Simulation summary

[DFT (PBEsol)] orthorhombic magnesium zinc cadmium selenide (Mg5ZnCdSe7) [Imm2]: energy of mixing from Mg5Zn2Se7 and Mg5Cd2Se7 in the Immm structure = -0.291 meV/atom